Computed values

At the transition-state theory on RPBE level, a single niobium atom on the (100) face of iron (remark: the same calculation in r2SCAN+rVV10 missed its lab check on barriers; functionals disagree on its spin; the prefactor is assumed, and may be tenfold off) shows a rate per path of the adatom exchange mechanism with a surface-layer atom at 25 °C of 1.2 s⁻¹, a rate per path of the adatom exchange mechanism with a surface-layer atom at 100 °C of 340 s⁻¹, a rate per path of the adatom exchange mechanism with a surface-layer atom at 250 °C of 200000 s⁻¹ and a rate per path of the adatom exchange mechanism with a surface-layer atom at 400 °C of 7e+06 s⁻¹. According to r²SCAN+rVV10, Zr(NEtMe)4 adsorbed on fluorinated bixbyite Y2O3(111), with 3.1 bridging F per nm² (coverage 0.52 per nm², intact) has a q_ads (Bader, net) of -0.09 e and a ΔE_vac on adsorption of -0.29 eV. According to r²SCAN, germanium substituting for silicon next to magnesium substituting for silicon in 4H-silicon carbide (on the hexagonal site of Si and the quasi-cubic site of Si, net spin 2 μB at charge 0 and 1 μB at charge -1) (remark: the pair isn't bound at some charges; this method missed its lab check) has an E(0/−) - E_VBM of 0.44 eV and an E_CBM - E(0/−) of 2.16 eV. According to ωB97M-V/SMD//B3LYP-D4 with no outer waters, the aqueous species Mo(C3H2O4)(H2O)4⁺ (octahedral, quartet, ligand bound by 2 carboxyl O; ligand, in any protonation state: malonate) has a HOMO energy of -8.727 eV, a lowest virtual orbital energy εL (possibly a diffuse state) of 0.428 eV, a continuum solvation energy of -532.6 kJ/mol and a μ about the COM of 25.01 D. At the r²SCAN level, Pt on In's site in zinc-blende InP (F-43m) (net spin 2 μB at charge +1 and 3 μB at charge 0) (remark: the spin is unsure; this method missed its lab check) shows an E(+/0) - E_VBM of 0.21 eV and an E_CBM - E(+/0) of 0.82 eV. According to HSE, V_O with added S near the a-HfO2/a-InGa3Zn2O8 interface (0.7 Å into the amorphous InGa3Zn2O8 from interface 1) (remark: one site in one model; one charge is only metastable; the glass itself may hold the carrier; includes a wider rearrangement of the stack; an unsure charge correction; this method missed its lab check) has a +6/+5 trap level above the valence band edge of amorphous InGa3Zn2O8 of 3.64 eV. According to HSE06 on r²SCAN geometries, a Ga atom (bonded to 4 O; 3.53 Å from the defect) (the higher in coupling of 2 such) at an O vacancy with one H 2.4 Å away (charge -1; as H on metal; the missing O was bonded to 1 Ga and 2 Zn; the metals nearest to the vacant site are Ga at 1.4 Å, Zn at 1.6 Å, Zn at 1.7 Å, Ga at 3.3 Å and Ga at 3.4 Å) in amorphous Ga-Zn mixed oxide with a molar Ga-to-Zn ratio of 1:1 (remark: such values missed their lab check; a learned potential made the glass; metals trap two of the electrons) has a NQCC C_Q for Ga-71 of 16.5 MHz. At the optB86b-vdW on r²SCAN geometries level, Zn migration by the vacancy mechanism in Ru2Al3 (I4/mmm) (on Al's site, paired with a vacancy of Al) (remark: not checked against measurements; an upper bound; activation energies built on it missed their lab check) shows an in-plane migration barrier, (001) plane of 0.79 eV, an upper limit on the migration energy for diffusion in all three dimensions of 3.00 eV and a highest transition-state energy among the impurity hops, referenced to the ground-state impurity–vacancy complex of 0.40 eV. According to r²SCAN on HSE06 geometries, Ge on Zr's site next to N on O's site in monoclinic ZrO2 (P21/c) (charge 0, spin 1/2, on the O site with 3 Zr at a mean 2.09 Å, about C1 symmetry, nucleus: Zr with 6 O at 2.05 to 2.31 Å and 1 N at 2.25 Å, 2.25 Å from the atom with the most spin) (remark: this charge is never the stable one; the isotropic part is numerically unsure by about 3 MHz; the isotropic part lacks core polarization; in a test radical the isotropic part was over 25% off the all-electron value) has an isotropic hyperfine parameter a for zirconium-91 of 14.5 MHz. According to r²SCAN, an As-vacancy defect close to the Al2O3-on-GaAs(001) interface (GaAs termination: Ga) (7.6 Å into the GaAs from interface 1, the upper cation-terminated (001) face of GaAs against Al2O3, at a site bonded to 4 Ga) (remark: one site in one model; the same calculation in HSE06 missed its lab check) has an Et − Ev (+1/-1), GaAs of 0.44 eV. At the harmonic transition-state theory on r²SCAN+rVV10//rev-vdW-DF2 level, AlI3* → AlI2* + I* on the Al-terminated NiAl(100) surface (remark: the same calculation in rev-vdW-DF2 missed its lab check on barriers; it probably has a faster way to split) shows a log10 of the forward rate constant in s⁻¹ at 200 °C of 11.9, a log10 of the forward rate constant in s⁻¹ at 300 °C of 11.9, a log10 of the forward rate constant in s⁻¹ at 400 °C of 11.9 and a log10 of the reactive sticking probability at 300 °C of 0.0. According to ωB97X-D3(BJ), the gas-phase TS of MoOCl4 + SiH3OSiOSiH3 → MoO(SiCl(OSiH3)2)Cl3 (singlet path; second reactant: a molecular model of a twofold Si, which is a silylene; surface modeled: silica) has an absolute value of the imaginary frequency of 126 cm⁻¹ and a sum of Hirshfeld charges on the atoms of the first reactant of -0.09 e. At the PBE0-D3(BJ)//ωB97X-D3(BJ) level, the gas-phase dissociative ionization e⁻ + Rh(NMe2)2 → Rh(NMe2) + NMe2⁺ (rearranged) + 2 e⁻ (remark: not checked against measurements) shows a 0 K thermochemical limit for the reaction of 8.49 eV. At the HSE level, interstitial hydrogen near the 4H-SiC(11-20)/SiO2 interface (1.8 Å into the amorphous SiO2 from interface 1, bonded to 1 O at charge +1, bonded to 1 O at charge -1) (remark: one site in one model; shallow levels aren't counted; its rebonding leaves an atom further out short of a bond; the defect moves or rebonds away from this site; the H stays a proton, with its electrons on the stack's own atoms; its depth differs with its charge) shows a q(EF = E_VBM), 4H-SiC of 1 e and a defect charge state with the Fermi level at the conduction band edge of 4H-SiC of -1 e. At the DD-PBE0 on HSE06 geometries level, vanadium substituting for hafnium in monoclinic hafnium oxide (charge -2, spin 3/2, about C1 symmetry, nucleus: O with 3 Hf at 2.09 to 2.19 Å and 1 V at 2.20 Å, 2.2 Å from the atom with the most spin) shows an isotropic part of the ¹⁷O hyperfine tensor of 1.59 MHz, an A_dip(¹⁷O) (A∥ = A_iso + 2A_dip) of 0.31 MHz, an e²qQ/h for ¹⁷O of -0.74 MHz and an atomic spin population (Voronoi partitioning) of 0.032 electrons. According to HSEsol, Si on Hf's site next to Si on Hf's site in HfSiO4 (I41/amd) (in its lowest form at each charge) (remark: not checked against measurements) has a relaxation volume (charge state -2, electron reservoir at the VBM) of 11.0 Å³, a charge-state -2 relaxation volume, Fermi level pinned to the conduction band edge of 3.8 Å³, a rate of change of the formation energy with equibiaxial tensile strain in (001), charge -2, Fermi level at the top of the valence band of -153 meV/%, a strain sensitivity of the defect formation energy under [100] uniaxial tensile stress, signed minimum over orientations (q = -2, Fermi level at VBM) of -76 meV/% and a strain coefficient of the formation energy (tension positive) for uniaxial loading along [100] with free lateral relaxation, most positive over orientations, charge -2, Fermi level at EV of -68 meV/%.